Calculated properties

Crystal & Symmetry & System & Functional & Remark & Conduction band minimum below the vacuum level [eV] & experiment \\
\hline
O3SiZn & Pnc2, orthorhombic & (010) facet, 3.6 Å film & HISS & - & 2.84 & - \\
AcBrO & P4/nmm, tetragonal & (100) facet, 6.4 Å film & PBEsol & - & 1.71 & - \\
Sr2In2O5 & C2/m & (100) surface, 4.8 Å film & HSE06 & - & 2.23 & - \\
S3Sr & Aea2, orthorhombic & (100) facet, 10.1 Å film & optB88-vdW & - & 3.84 & - \\
RbK4F5 & - & (110) film, about 11 Å thick ({321} on the underlying cubic axes) & SOGGA & - & 0.99 & - \\
S2Sb6Se2Te5 & C2/m, monoclinic & atomically thin sheet, 1 layer & LDA & - & 4.72 & - \\
CdSe2Te2Zn3 & R3m, rhombohedral & (11-20) facet, 4.2 Å film & HISS & - & 3.00 & - \\
Al4GaN5 & I-4, tetragonal & (100) facet, 13.9 Å film & LDA & - & 5.08 & - \\
HNSr2 & R-3m, rhombohedral & (11-20) facet, 13.2 Å film & HSE06 & - & 1.17 & - \\
Br6CrMgRb & P312, trigonal & (11-20) facet, 10.0 Å film & r²SCAN+rVV10 & - & 5.49 & - \\
Pb3Se4Sn & - & thin film exposing the (110) face, about 12 Å thick ({100} on the underlying cubic axes), with Cd for the outermost Sn & HISS & - & 3.36 & - \\
Ga2SeS & - & Bi substituting for Se in a sheet, 1 in 8 & r²SCAN+D4 & doubtful & 5.49 & - \\
Br2Sn & P-3m1, trigonal & atomically thin sheet, 1 layer & HSEsol & - & 4.13 & - \\
BiInTe2 & R-3m, rhombohedral & (11-20) facet, 4.5 Å film & vdW-DF-cx & - & 3.96 & - \\
EuKNaNbO5 & P4/nmm, tetragonal & (100) facet, 5.6 Å film & HSE06 & - & 2.45 & - \\
Nb2O3 & R-3 & (10-11) surface, 12.5 Å film & r²SCAN+D3(BJ)-ATM & - & 4.02 & - \\
MoN3Y & Pmc21, orthorhombic & (010) facet, 11.8 Å film & PBEsol & - & 3.95 & - \\
Hg2SeTe & Pmn21, orthorhombic & (110) facet, 4.0 Å film & mBEEF & - & 3.73 & - \\
GdNbO4 & C2/c & (110) surface, 9.6 Å film & HSEsol & - & 1.31 & - \\
AgBr2I & C2/m, monoclinic & (100) facet, 11.0 Å film & sX-LDA & - & 5.28 & - \\
O5V2 & P21/c, monoclinic & atomically thin sheet, 1 layer & r²SCAN+D3(BJ) & - & 6.40 & O5V2 (Pmmn): electron affinity = 6.46 eV \\
Ga2Te5 & Cmc21, orthorhombic & atomically thin sheet, 1 layer & HLE16 & - & 4.86 & - \\
W2Mo3S5Se5 & Cm & sheet, 1 layer & rVV10 & doubtful & 4.19 & - \\
Cd2Mg2S5Zn & Imm2, orthorhombic & (100) facet, 6.0 Å film & HSE12s+SOC & - & 3.44 & - \\